an antiparallel SnSe2 homobilayer with the stacking sequence AbC AcB (under 4 GPa of vertical compressive stress, atomic planes lettered upward, capitals mark anions) was studied in rev-vdW-DF2 with spin-orbit coupling (remark: not checked against measurements), where its valence band edge vs. the vacuum level above the top surface (at 0.39 of the way along Γ→K) equals -5.872 eV, its VBM weight on layer 1 from the bottom equals 51 %, its VBM weight on layer 2 from the bottom equals 49 %, its E_CBM at M w.r.t. the vacuum above the top surface equals -5.459 eV, its CBM weight on layer 1 from the bottom equals 31 % and its CBM weight on layer 2 from the bottom equals 69 %. layered hexagonal AlN doped with 25 cat% Yb, held flat (cell and ions relaxed to zero stress, single Al36Yb12N48 SQS cell) was studied in r2SCAN+rVV10, where its average QTAIM atomic charge of Al equals 2.50 e, its average QTAIM atomic charge of Yb equals 1.91 e and its average QTAIM atomic charge of N equals -2.35 e. the transition state of the gas-phase silylation Mo(N(CH3)2)4 + SiH4 → Mo(N(CH3)2)3(SiH3) + HN(CH3)2 (triplet pathway) was studied in ωB97X-D3(BJ), where its H···N separation in the nascent bond equals 1.41 angstrom and its MBO of the forming H–N bond equals 0.24. The point defect Va_Si in zircon (ZrSiO4) (charge -1, spin 1/2, about C1 symmetry, nucleus: O with 2 Zr at 1.95 to 1.96 Å, 2.52 Å from the atom with the most spin) was studied in r2SCAN on HSE06 geometries (remark: the state is in doubt), where its quadrupolar coupling constant χ of oxygen-17 equals 0.45 MHz and its local spin population from Voronoi analysis equals 0.034 electrons. Sc at the Σ7 (21-30)[0001] symmetric tilt grain boundary in hcp Ru (one solute atom per 0.61 nm²) was studied in RPBE (remark: only its sign in r2SCAN was checked against measurements; the host has moments that may be an artifact), where its effect of solute on work of separation, per solute atom, Rice-Wang (positive = cohesion-enhancing, negative = embrittling), without solute rearrangement to other surface sites equals 0.14 eV. Within rev-vdW-DF2 on r2SCAN+rVV10 geometries, one Cl2 molecule in organosilicate glass (SiCOH) with two methyl groups to three Si (modelled as Si27C18O45H54) (at one cell's lowest site, centred 2.41 Å from the nearest atom of the undisturbed glass, closest contact Cl to H 2.86 Å) (remark: not checked against measurements; the glass is a bond-switching model; for the intact gas, which may also react with the glass) is found to have a gas insertion energy E_ins (w.r.t. the free gas, negative for binding) of -0.40 eV. the wet-chemical oxidation of the silicon–germanium bond in SiH(GeH3)F–GeH3 (SiGe cluster model) by aqueous peracetic acid (3 more waters included explicitly, 1 mol dm⁻³ etchant, oxidation proceeds stepwise) was studied in ωB97M-V/C-PCM//B3LYP-D4 (remark: this method missed its lab check), where its free energy of the pre-reaction complex with respect to the isolated reactants at 25 °C equals 26.0 kJ/mol, its ΔG(separated reactants → intermediate adduct) at 25 °C equals 48.8 kJ/mol, its Gibbs energy of the second transition state relative to the separated reactants (Ge-O forms, Si-Ge breaks, O-O breaks and 2 H transfers, 25 °C) equals 89.4 kJ/mol and its relative Gibbs energy of the post-reaction complex (25 °C, separated reactants as zero) equals -429.0 kJ/mol. Within r2SCAN+rVV10, an unsupported 8-cation-layer (011) slab cleaved from ferroelectric o-Hf0.5Zr0.5O2 (Pca21) (polar axis along c, alternating Hf and Zr planes, 1 H2O adsorbed on each surface and 1 H⁺ transferred from the positive to the negative surface per 37 Å² cell) (remark: not checked against measurements) is found to have an average Bader charge on the cations of cation plane 1, counting from the surface with positive polarization charge of 2.62 e, an average Bader charge on the cations of cation plane 2, counting from the surface with positive polarization charge of 2.65 e, an average Bader charge on the cations of cation plane 3, counting from the surface with positive polarization charge of 2.66 e, an average Bader charge on the cations of cation plane 4, counting from the surface with positive polarization charge of 2.67 e, an average Bader charge on the cations of cation plane 5, counting from the surface with positive polarization charge of 2.67 e and an average Bader charge on the cations of cation plane 6, counting from the surface with positive polarization charge of 2.67 e.